Computed values

PBE run on Ru₄HfCaGe₄ (C2/m, #12), +2.4% shear strain between [001] and [010] finished: mean distance to the nearest neighbour = 2.550 Å, shortest distance from Hf to its first shell of neighbours = 3.150 Å, longest distance from Hf to its first shell of neighbours = 3.592 Å
PBE run on La5YO9 (R3), +1.2% biaxial strain in the (0001) plane finished: calculated band gap = 3.82 eV
PBE+D3 run on CdI2-type magnesium dibromide, +1% biaxial strain in the (0001) plane finished: lowest optical phonon at the zone centre (negative if imaginary) = 91.24 cm⁻¹, mean electronic relative permittivity = 3.380, long-wavelength refractive index (mean over directions) = 1.839, birefringence (extraordinary less ordinary index) = -0.104
PBE+D3(BJ) run on GaBNSb (P-6m2) finished: volume = 17.2 Å³/atom